[DFT-PBE] cubic VFeSb, in the NbFeSb lattice: max. atomic spin moment ms = 0.000 μ_B, Poisson's ratio (Hill) = 0.327, longitudinal sound velocity vl (polycrystalline) = 4.747 km s⁻¹, S-wave velocity of the polycrystalline material = 2.406 km s⁻¹, elastic Debye temperature θD = 308.6 K
[DFT-PBE] ordered ZnZr0.5Ti0.5O3 in No. 12: distance from oxygen to the closest atom in its first coordination shell = 1.901 Å, maximum distance from O to its first-shell neighbors = 2.195 Å